DFT results

## BN (F-43m, cubic), pair made of a B vacancy and a C substitutional on B, charge -1, spin 1/2, about Cs symmetry, nucleus: B with 4 N at 1.52 to 1.59 Å, 1.52 Å from the atom with the most spin, mean of 2 alike
HSE06 results
e²qQ/h for ¹¹B: 0.47 MHz
nuclear quadrupole coupling asymmetry η: 0.73
N↑ − N↓ in the atom's Voronoi cell: -0.005 electrons
atomic s spin population ρs (PAW sphere): -0.004 electrons
Np↑ − Np↓ in the atom's PAW sphere: -0.012 electrons